Calculated properties

* MoRu4 (space group P-6m2), -1% biaxial strain in the (0001) plane: PET-OMat-S (machine-learned potential) energy relative to the unstrained cell 4.825 meV/atom, mean in-plane stress, positive in tension -5.719 GPa
* Ag2Br6Se (space group Fm-3m): DFT-PBEsol volume 26.9 Å³/atom
* Ge3O8Sn (space group Immm), -0.8% uniaxial strain along [010]: PBE+D3(BJ) mean electron mass 0.20 m_e
* Al2InSb3 (space group P3m1): DFT-PBEsol elastic Debye temperature 246.3 K
* AlGaO3 (space group R3c), +1.5% biaxial strain in the (0001) plane: PET-OMat-S+D3(BJ) (machine-learned potential) volume 9.4 Å³/atom
* BiSb3Te6 (space group R3m), +2.4% uniaxial strain along [1-100]: PBE+D3(BJ) volume 32.2 Å³/atom
* W4S3Se5 (space group Cm), Cm order with 40% unlike pairs: DFT-PBE (remark: doubtful: it includes the strain energy of another functional's geometry) energy relative to the Cm order with 50% unlike pairs 3.276 meV/atom
* HfNbSi4Zr2 (space group Pm): SCAN density of states within about 0.2 eV of the Fermi level 0.379 states/eV per atom
* HfPtS2Se2 (space group Pm): HSE06@PBE theoretical smallest direct gap 1.347 eV
* C8Si7Sn (space group Pm): SevenNet-0 (machine-learned potential) (remark: without LO-TO splitting) top optical phonon 851 cm-1
* ClNSr2 (space group R-3m), +1% biaxial strain in the (0001) plane: DFT-PBEsol strain normal to the (0001) plane -0.641 %
* GeN8Si5 (space group I-4), +3% biaxial strain in the (001) plane, other dimensions held: DFT-PBE theoretical smallest direct gap 3.147 eV